DFT results

at 0 K, r2SCAN predicts that Li₂GeTeO₆ (R3) has a largest clamped Pockels coefficient r of 0.48 pm/V, a largest clamped n³r of 3.2 pm/V and a clamped n³r over the permittivity along the field in the best direction of 0.31 pm/V.
at 0 K, r2SCAN predicts that CsWO₃F (P1) has a largest clamped Pockels coefficient r of 47.51 pm/V, a clamped n³r in the best direction of 373.3 pm/V and a largest clamped n³r over the permittivity along the field of 17.39 pm/V.
at 0 K, the Pockels tensor predicts that AlH3 (R-3c) has a largest clamped Pockels coefficient r of 0.00 pm/V, a clamped n³r over the permittivity along the field in the best direction of 0.00 pm/V and a largest clamped n³r of 0.00 pm/V.
at 0 K, r2SCAN gives Li₃Zn₄TaSe₈ (P4̄) a largest clamped Pockels coefficient r of 4.90 pm/V, a largest clamped n³r of 67.8 pm/V and a largest clamped n³r over the permittivity along the field of 6.46 pm/V.
at 0 K, r2SCAN predicts that NaSrBiF₆ (P3) has a largest clamped Pockels coefficient r of 30.78 pm/V, a clamped n³r in the best direction of 140.0 pm/V and a largest clamped n³r over the permittivity along the field of 3.07 pm/V.
at 0 K, r2SCAN gives alpha-BiB3O6 (C2) a largest clamped Pockels coefficient r of 5.39 pm/V, a clamped n³r in the best direction of 34.0 pm/V and a largest clamped n³r over the permittivity along the field of 4.31 pm/V.
at 0 K, r2SCAN gives cadmium selenate (Pmn2₁) a largest clamped Pockels coefficient r of 1.99 pm/V, a clamped n³r in the best direction of 11.9 pm/V and a largest clamped n³r over the permittivity along the field of 1.47 pm/V.
at 0 K, r2SCAN predicts that wurtz-stannite Li₂CdGeS₄ has a largest clamped Pockels coefficient r of 1.96 pm/V, a clamped n³r over the permittivity along the field in the best direction of 2.53 pm/V and a largest clamped n³r of 19.5 pm/V.
at 0 K, r2SCAN predicts that calcium lanthanum sulfide (I4̄2d) has a largest clamped Pockels coefficient r of 0.84 pm/V, a largest clamped n³r over the permittivity along the field of 0.70 pm/V and a clamped n³r in the best direction of 14.3 pm/V.
at 0 K, r2SCAN gives Li₂GeMoO₆ (R3) a largest clamped Pockels coefficient r of 5.61 pm/V, a clamped n³r in the best direction of 58.4 pm/V and a largest clamped n³r over the permittivity along the field of 3.78 pm/V.
at 0 K, r2SCAN+rVV10 gives SrSnGeSe₄ (Cc) a largest clamped Pockels coefficient r of 12.34 pm/V, a clamped n³r in the best direction of 295.3 pm/V and a largest clamped n³r over the permittivity along the field of 14.69 pm/V.
at 0 K, r2SCAN predicts that Ba₂CaTi₃O₉ (Pmm2) has a largest clamped Pockels coefficient r of 86.60 pm/V, a clamped n³r in the best direction of 1013.4 pm/V and a largest clamped n³r over the permittivity along the field of 10.01 pm/V.
at 0 K, r2SCAN+rVV10 gives Na₂SbAsSe₄ (P1) a largest clamped Pockels coefficient r of 30.68 pm/V, a largest clamped n³r of 888.2 pm/V and a clamped n³r over the permittivity along the field in the best direction of 56.85 pm/V.
at 0 K, the Pockels tensor gives BaBiO2Cl (Cmcm) a largest clamped Pockels coefficient r of 0.00 pm/V, a largest clamped n³r over the permittivity along the field of 0.00 pm/V and a clamped n³r in the best direction of 0.0 pm/V.
at 0 K, PBEsol gives SrZn(CN₂)₂ (I4̄2d) a largest clamped Pockels coefficient r of 1.95 pm/V, a largest clamped n³r of 15.6 pm/V and a largest clamped n³r over the permittivity along the field of 1.44 pm/V.
at 0 K, r2SCAN+rVV10 predicts that Li2SrGeS4 (I-42m) has a largest clamped Pockels coefficient r of 1.67 pm/V, a largest clamped n³r of 16.4 pm/V and a clamped n³r over the permittivity along the field in the best direction of 1.83 pm/V.
at 0 K, r2SCAN+rVV10 gives BaI₄ (Cm) a largest clamped Pockels coefficient r of 14.91 pm/V, a largest clamped n³r of 348.2 pm/V and a clamped n³r over the permittivity along the field in the best direction of 17.96 pm/V.
at 0 K, r2SCAN predicts that KNbSiO₅ (P4₁) has a largest clamped Pockels coefficient r of 19.24 pm/V, a clamped n³r in the best direction of 131.0 pm/V and a largest clamped n³r over the permittivity along the field of 4.84 pm/V.
at 0 K, the Pockels tensor predicts that NaCaBiSe3 (C2/m) has a largest clamped Pockels coefficient r of 0.00 pm/V, a clamped n³r over the permittivity along the field in the best direction of 0.00 pm/V and a largest clamped n³r of 0.00 pm/V.
at 0 K, r2SCAN predicts that pirquitasite (silver zinc tin sulfide) (I4̄) has a largest clamped Pockels coefficient r of 4.77 pm/V, a largest clamped n³r of 84.2 pm/V and a clamped n³r over the permittivity along the field in the best direction of 8.75 pm/V.
at 0 K, r2SCAN predicts that Li₄TiS₃Br₂ (Imm2) has a largest clamped Pockels coefficient r of 22.44 pm/V, a largest clamped n³r of 322.4 pm/V and a largest clamped n³r over the permittivity along the field of 12.08 pm/V.
at 0 K, r2SCAN+rVV10 predicts that Sr₂SnSe₃ (Imm2) has a largest clamped Pockels coefficient r of 24.94 pm/V, a clamped n³r in the best direction of 549.2 pm/V and a largest clamped n³r over the permittivity along the field of 32.76 pm/V.
at 0 K, r2SCAN+rVV10 gives Ba₃CaP₂Cl₂ (Cm) a largest clamped Pockels coefficient r of 4.85 pm/V, a clamped n³r in the best direction of 58.3 pm/V and a largest clamped n³r over the permittivity along the field of 3.89 pm/V.
at 0 K, LDA predicts that γ-silver iodide has a largest clamped Pockels coefficient r of 2.75 pm/V, a largest clamped n³r of 39.7 pm/V and a largest clamped n³r over the permittivity along the field of 5.46 pm/V.
at 0 K, r2SCAN gives α-gallium phosphate (P3₁21) a largest clamped Pockels coefficient r of 0.70 pm/V, a clamped n³r in the best direction of 2.9 pm/V and a largest clamped n³r over the permittivity along the field of 0.52 pm/V.
at 0 K, r2SCAN gives Tl₃V₅O₁₄ (P31m) a largest clamped Pockels coefficient r of 13.33 pm/V, a clamped n³r in the best direction of 130.9 pm/V and a largest clamped n³r over the permittivity along the field of 3.82 pm/V.
at 0 K, r2SCAN+rVV10 gives PbGeS3 (P21) a largest clamped Pockels coefficient r of 10.13 pm/V, a clamped n³r in the best direction of 178.3 pm/V and a largest clamped n³r over the permittivity along the field of 10.40 pm/V.
at 0 K, r2SCAN predicts that KZnP₃O₉ (P6̄c2) has a largest clamped Pockels coefficient r of 0.09 pm/V, a largest clamped n³r over the permittivity along the field of 0.06 pm/V and a clamped n³r in the best direction of 0.4 pm/V.
at 0 K, r2SCAN+rVV10 gives AgGaSiTe₄ (I4̄) a largest clamped Pockels coefficient r of 6.66 pm/V, a largest clamped n³r of 178.4 pm/V and a clamped n³r over the permittivity along the field in the best direction of 16.33 pm/V.
at 0 K, r2SCAN+rVV10 gives SbAs (P63mc) a largest clamped Pockels coefficient r of 4.89 pm/V, a largest clamped n³r of 45.1 pm/V and a clamped n³r over the permittivity along the field in the best direction of 10.25 pm/V.
at 0 K, r2SCAN predicts that LiGaTeS (Pna21) has a largest clamped Pockels coefficient r of 1.55 pm/V, a clamped n³r over the permittivity along the field in the best direction of 2.44 pm/V and a largest clamped n³r of 19.6 pm/V.
at 0 K, r2SCAN+rVV10 predicts that LaAgSiS₄ (I4̄) has a largest clamped Pockels coefficient r of 3.11 pm/V, a largest clamped n³r of 50.1 pm/V and a clamped n³r over the permittivity along the field in the best direction of 3.57 pm/V.